Simulation summary

## breakup of the free negative ion SiF3⁻ into SiF2 and F⁻ fragments
ωB97M-V//ωB97X-D3(BJ) results
remark: not checked against measurements
0 K dissociation energy: 3.48 eV

## the gas-phase dissociation InCl2(NiPr2)⁻ → InCl2 + NiPr2⁻
ωB97M-V//ωB97X-D3(BJ) results
remark: not checked against measurements
0 K dissociation energy: 3.46 eV

## gas-phase dissociation SnEt2Cl⁺ → SnEt2 + Cl⁺
ωB97M-V//ωB97X-D3(BJ) results
remark: not checked against measurements
0 K dissociation energy: 9.32 eV

## gas-phase dissociation YCl3(OMe2)⁺ → YCl2(OMe2) + Cl⁺
ωB97M-V//ωB97X-D3(BJ) results
remark: not checked against measurements
0 K dissociation energy: 8.86 eV

## gas-phase dissociation SnEtCl⁺ → SnCl + C2H5⁺
ωB97M-V//ωB97X-D3(BJ) results
remark: not checked against measurements
0 K dissociation energy: 2.03 eV

## reaction MoF2(NH2)⁺(g) → MoF2(g) + NH2⁺(g)
ωB97M-V//ωB97X-D3(BJ) results
remark: not checked against measurements
0 K dissociation energy: 6.43 eV

## anion bond dissociation (NiI⁻ → I + Ni⁻, gas phase)
ωB97M-V//ωB97X-D3(BJ) results
remark: not checked against measurements; includes a large, rough spin-orbit shift; the double hybrid and the other functionals disagree; a ground state's spin is unsure
0 K dissociation energy: 3.25 eV

## gas-phase unimolecular decomposition of the GeF3Br cation to GeF2Br + F⁺
ωB97M-V//ωB97X-D3(BJ) results
remark: not checked against measurements
0 K dissociation energy: 10.87 eV

## gas-phase dissociation SnH3(OSiMe3)⁺ → SnH3 + OSiMe3⁺ (rearranged)
ωB97M-V//ωB97X-D3(BJ) results
remark: not checked against measurements
0 K dissociation energy: 1.11 eV

## gas-phase reaction Hf(NCO)4⁻ → Hf(NCO)3 + NCO⁻
ωB97M-V//ωB97X-D3(BJ) results
remark: not checked against measurements
0 K dissociation energy: 3.27 eV

## gas-phase dissociation MoCl4(NCMe)2⁺ → MoCl4(NCMe) + MeCN⁺, NCMe: acetonitrile
ωB97M-V//ωB97X-D3(BJ) results
remark: not checked against measurements
0 K dissociation energy: 4.84 eV

## the gas-phase dissociation TiCl4(SMe2)⁻ → TiCl3(SMe2) + Cl⁻
ωB97M-V//ωB97X-D3(BJ) results
remark: not checked against measurements; far from the other functionals
0 K dissociation energy: 2.38 eV